First-principles data

Crystal & Space group & Functional & Remark & ZrTe$_5$–SnTe$_5$ mixing energy (Cmcm endmembers as reference) [meV per atom] \\
\hline
orthorhombic ZrSnTe$_{10}$ & Amm2 & LDA & doubtful: it includes the strain energy of another functional's geometry & 23.48 \\